Calculated properties

1. Rh3PtAl4 (P4/mmm): optB88-vdW density of states N(E) averaged over approximately E_F ± 0.4 eV 0.313 states/eV per atom
2. Pt7Cu (Fm-3m), Zn substituting for Cu, 1 in 4: vdW-DF-cx density of states N(E) averaged over approximately E_F ± 0.4 eV 1.117 states/eV per atom